Computed values

| Compound | Space group | System | measured | Theory | Remark | Result |
|---|---|---|---|---|---|---|
| bismuth oxyselenide | I4/mmm | (101) surface plane, d_slab = 7.4 Å | - | PET-MAD-S 1.6+D3(BJ) (machine-learned potential) | - | surface energy γ 0.66 J m-2 |
| rock-salt ZrN | Fm-3m | neutral N vacancy, 32-atom cell, Zr-rich | - | AM05 | doubtful: it includes the strain energy of another functional's geometry | E_f -0.34 eV |
| La₄Mg₃Zn | Im3̄m | - | - | DFT-r2SCAN | - | incompressibility 37 GPa |
| AgCuSn | I4/mmm | - | - | DFT-r2SCAN | - | DOS within ~0.2 eV of EF 0.305 states/eV per atom |
| CdSSeSn | R3m | sheet, 4-layer-thick film | - | rev-vdW-DF2 | doubtful | EA 4.42 eV |
| Ti2GaAl | Cmmm | neutral Ga-on-Al antisite, 32-atom cell, from the pure elements | - | DFT-r2SCAN | doubtful: it includes the strain energy of another functional's geometry | E_f -0.16 eV |
| N₃Sc₂Y | C2/m | - | - | DFT-r2SCAN | - | a 17.07 Å; b 3.287 Å; length of lattice vector c 5.708 Å |
| Heusler Ag₂InLi | - | lithium-site gallium, 1 out of 8 | - | DFT-PBEsol | - | substitution energy 0.85 eV |
| SnReS4 | P-6m2 | Se substituting for S (next to 3 Re), 1 in 16 | - | PBE+D3(BJ) | - | DOS within ~0.4 eV of EF 0.349 states/eV per atom |
| HfOs | Pm3̄m | (110) surface plane, d_slab = 9.1 Å | - | MACE-MPA-0 (machine-learned potential) | - | surface energy γ 2.26 J m-2 |
| B2 cesium bromide | - | (110) surface plane, d_slab = 12.0 Å | - | DFT-PBEsol | - | EA 1.26 eV |
| CMoSTi | P6̄m2 | (112̄0) surface plane, d_slab = 6.4 Å | - | DFT-PBE | - | calculated Eg 0.00 eV |
| PdNiSi2 | Pmmn | - | - | PET-OMat-S (machine-learned potential) | without LO-TO splitting | ω_max(Γ) 398 cm^-1 |
| AgTe₂Y | P4̄2₁m | - | - | HSE06@PBE | - | calculated Eg 1.64 eV |
| SSb₄SeTe₄ | - | sheet | - | DFT-PBE | doubtful: it includes the strain energy of another functional's geometry | E_mix (reference: Sb₂SeTe₂ and Sb₂STe₂ sheets of the same type) -0.653 meV atom⁻¹ |
| Ti2CN | P4/mmm | (110) surface, 10.7 Å film | - | optB88-vdW | - | workfunction 3.80 eV |
| ClGe₂N | Pmn2₁ | sheet, 2-layer-thick film | - | DFT-PBE | - | ionization potential 5.28 eV |
| GeSb2S2Te2 | R3m | - | - | DFT (LDA) | - | mean atomic volume 25.8 Å^3/atom |
| Cd₃Mn₂O₆Zn | Cm | - | - | DFT-PBE | - | magnetic moment per atom 0.81 Bohr magnetons per atom |
| akimotoite (MgSiO3) | R-3 | - | MgSiO3 (enstatite, Pbca): band gap = 8.8 eV (300 K, normal-incidence specular reflectance) | HSE06@PBE | - | calculated Eg 8.15 eV |
| C₂GeSi₂Sn | I4̄m2 | (100) surface plane, d_slab = 6.9 Å | - | DFT-r2SCAN | - | workfunction 4.58 eV |
| PtS2 | P-3m1 | sheet, 2 layers | - | r2SCAN+rVV10 | - | cleavage energy Ecl 0.37 J m-2 |
| CsCl-type LaZn | Pm3̄m | (110) surface plane, d_slab = 10.6 Å | - | DFT-PBE | - | workfunction 2.90 eV |
| NbSe₈Ta | P422 | - | - | SevenNet-l3i5 (machine-learned potential) | - | mean atomic volume 23.5 Å^3/atom |